First-principles data

Sr<sub>2</sub>Zr<sub>7</sub>O<sub>16</sub> in R-3
functional: r²SCAN+U, at the ground state's structure
estimated energy of the trivalent cerium 5d state below the bottom of the conduction band: 0.52 eV

KYP2O7 in Cmcm
functional: r²SCAN+U, at the ground state's structure
estimated energy of the trivalent cerium 5d state below the bottom of the conduction band: 0.92 eV

NaBa<sub>4</sub>Al<sub>2</sub>B<sub>8</sub>O<sub>18</sub>Cl<sub>3</sub> in P4<sub>2</sub>nm
functional: r²SCAN+U, at the ground state's structure
estimated energy of the trivalent cerium 5d state below the bottom of the conduction band: 1.81 eV

NaGdO<sub>2</sub> in R-3m
functional: PBEsol, at the ground state's structure
estimated energy of the trivalent cerium 5d state below the bottom of the conduction band: 0.13 eV

Lu<sub>2</sub>Si<sub>2</sub>O<sub>7</sub> in P4<sub>3</sub>2<sub>1</sub>2
functional: r²SCAN+U, at the ground state's structure
estimated energy of the trivalent cerium 5d state below the bottom of the conduction band: 0.81 eV

orthorhombic GdScO<sub>3</sub>
functional: r²SCAN+U, at the ground state's structure
estimated energy of the trivalent cerium 5d state below the bottom of the conduction band: 0.33 eV

Y<sub>2</sub>ZnS<sub>4</sub> in Pnma
functional: r²SCAN+U, at the ground state's structure
estimated energy of the trivalent cerium 5d state below the bottom of the conduction band: 0.30 eV

LaGeBO<sub>5</sub> in P3<sub>1</sub>
functional: r²SCAN+U, at the ground state's structure
estimated energy of the trivalent cerium 5d state below the bottom of the conduction band: 0.01 eV